First-principles data

We ran r2SCAN on cubic Ru (Fm-3m) (in compression along [111], other stresses relaxed) (remark: past the first instability in r2SCAN) and found that its d(Ru–Ru) of the most stretched bond at a compressive strain of 16% is 2.880 Å.